Simulation summary

## atomic Cl adsorbed on fluorinated MgO(111), with 13.1 bridging F per nm², coverage 1.09 per nm²
r2SCAN+rVV10 results
shortest adsorbate-surface Cl(ads)···F(surf) contact (non-bonded): 2.64 angstrom

## ClF3 on Si(100)-(2×1) with each dimer atom capped by a single F, coverage 0.85 per nm², intact
r2SCAN+rVV10 results
remark: at best metastable, as a reacted form is lower in r2SCAN+rVV10
shortest adsorbate-surface Cl(ads)···F(surf) contact (non-bonded): 2.58 angstrom
largest change in Cl–F bond distance upon adsorption: 0.091 angstrom

## Si2Cl6 precursor or reactant on a fluorinated α-Al2O3(0001) surface with 15.3 bridging fluorine atoms per nm², coverage 0.73 per nm², intact
r2SCAN+rVV10 results
shortest adsorbate-surface Cl(ads)···F(surf) contact (non-bonded): 3.16 angstrom
largest Δr(Si–Si) upon adsorption: 0.029 angstrom
largest change in Si–Cl bond distance upon adsorption: 0.004 angstrom

## adsorbed SiCl4 on β-Si3N4(0001) terminated with 6.0 F plus 6.0 NH per nm², coverage 0.67 per nm², intact
r2SCAN+rVV10 results
shortest adsorbate-surface Cl(ads)···F(surf) contact (non-bonded): 2.98 angstrom
largest change in Si–Cl bond distance upon adsorption: 0.010 angstrom